{"compound": "Tl2CmP2S7", "space_group": "C2/m", "method": "r2SCAN+rVV10", "hole mass (along b) [m_e]": 0.49, "hole mass (at 5° from the normal to the bc plane) [m_e]": 4.5, "hole mass (at 5° from c) [m_e]": 7.1}